Compound	System	Method	Remark	Result
the aqueous cleavage of the Si-N bond of SiF3-NHSiH3 (a cluster model of silicon nitride) by HF2⁻	6 further explicit waters, etchant at 1 mol/L, associative path	PBE0-D3(BJ)/SMD//B3LYP-D4	this method missed its lab check	Gibbs free energy of TS4 (Si–F bond formation) relative to the separated reactants at 25 °C 21.7 kJ/mol; free energy of the adduct INT4 relative to the isolated reactants at 25 °C -40.4 kJ/mol; free energy of TS5 with respect to the isolated reactants, Si-N rupture plus H transfer, 25 °C -15.9 kJ/mol; free energy of the product complex with respect to the isolated reactants at 25 °C -46.7 kJ/mol
hydrolysis of the Si–N bond in the silicon nitride cluster model SiF3-NHSiF3 by water in aqueous solution	+3 explicit H2O, pure H2O, associative	PBE0-D3(BJ)/SMD//B3LYP-D4	this method missed its lab check	ΔG(isolated reactants → Si–N cleavage TS4) at 25 °C -0.7 kJ/mol; free energy of the product complex with respect to the isolated reactants at 25 °C -23.8 kJ/mol
breaking of the Si-N bond in a cluster model of SiCN, SiF3-N(CH3)2, on reaction with HF in the aqueous phase	associative pathway, 3 additional explicit waters, etchant concentration 1 mol/L	DLPNO-CCSD(T)/CBS//B3LYP-D4 plus ωB97M-V/SMD solvation	this method missed its lab check; no saddle was found, so a constrained structure stands in for it	ΔG(isolated reactants → Si–N cleavage TS4) at 25 °C -17.5 kJ/mol
HF2⁻-mediated Ge–O bond scission in the GeO2 model cluster Ge(OH)F2-OGe(OH)3 in water	associative pathway, 3 additional explicit waters, etchant concentration 1 mol/L	ωB97M-V/C-PCM//B3LYP-D4	this method missed its lab check	Gibbs free energy of TS4 relative to the separated reactants (Ge-F formation, H transfer) at 25 °C -19.5 kJ/mol; free energy of the adduct INT4 relative to the isolated reactants at 25 °C -59.4 kJ/mol; G_rel (TS5, H transfer, 25 °C, zero at separated reactants) -42.4 kJ/mol; free energy of intermediate 5 (adduct) at 25 °C with respect to the separated reactants -58.7 kJ/mol; Gibbs energy of the sixth activated complex (Ge-O cleavage) minus the summed Gibbs energies of the isolated reactants at 25 °C -37.7 kJ/mol